First-principles data

| compound | space group | system | functional | remark | result |
|---|---|---|---|---|---|
| InGaZnO4 | P2/m | W_In defect, Ga and Zn ordered in rows, charge +2, spin 1/2, on the In site with 6 O at a mean 2.19 Å, about Ci symmetry | HSE06 | sensitive to the k-mesh | spin population summed over all Ga atoms 0.01 electrons; spin population summed over all In atoms 0.03 electrons; spin population summed over all O atoms 0.19 electrons; spin population summed over all W atoms 0.76 electrons; spin population summed over all Zn atoms 0.00 electrons |
| beta-Ga2O3 | C2/m | S_O–Li_Ga complex, +1 charge state, total spin 1/2, 4-coordinate Ga site (average Ga–O distance 1.84 Å) and 3-coordinate O site (average O–Ga distance 1.91 Å), approximate point group C1 | HSE06 | this charge is never the stable one | spin population summed over all Ga atoms 0.02 electrons; spin population summed over all Li atoms 0.00 electrons; spin population summed over all O atoms 0.32 electrons; spin population summed over all S atoms 0.66 electrons |